Calculated properties

compound	case	functional	remark	ionization energy averaged over both surfaces [eV]	electron affinity referenced to the mean vacuum level of the two surfaces [eV]	calculated band gap (counting any surface states) [eV]
isolated slab of 7 cation layers cleaved from bulk α-Al₂O₃ (corundum, R3̄c) along the (0001) plane	indexed on a 4.8 × 4.8 × 13.0 Å cell, 2×2 cell, bare, doped with 2 N for O and 1 O vacancy per 78 Å² cell, dopants in the middle layers	one-shot HSE06 on r²SCAN+rVV10 orbitals and geometries	not checked against measurements; the k-mesh can miss a band edge	5.90	1.97	3.93